DFT results

Task: estimate the LAK on r²SCAN geometries result for an O atom (bonded to 2 In and 1 Zn; 3.48 Å from the defect) at interstitial H (charge +1; as a hydroxyl; nearest metals Zn at 2.6 Å, Zn at 2.6 Å and In at 3.1 Å) in low-density amorphous structure of InGaZnO4 at 4.75 grams per cubic centimetre (remark: such values missed their lab check; a learned potential made the glass).
Answer: oxygen-17 quadrupolar coupling C_Q 4.56 MHz